[DFT-PBEsol] LaCo2Ge2 (I4/mmm): atomic volume = 17 Å³/atom
[DFT-PBEsol] NiAu4In (P4/mmm): atomic volume = 17 Å³/atom
[PET-OMAD-S (machine-learned potential)] YScInN3 (P3m1), (0001) in-plane biaxial strain of -2%: atomic volume = 12 Å³/atom
[BEEF-vdW] SrAlZn2Si2 (P-3m1): atomic volume = 20 Å³/atom